DFT results

clean (111) facet of Pt, reaction [C2H3O2]* + HfCl4 → Cl* + [C2H3O2]HfCl3* at a full inhibitor layer of acetic acid (bound by AcOH → C2H3O2* + ½ H2; 7.2 per nm²), slab cell with a surface area of 1.67 nm² by optB88-vdW//r2SCAN+rVV10 (remark: not checked against measurements; includes a rearrangement of the surface) → reaction energy (from the separated reactants to the adsorbed products) -1.56 eV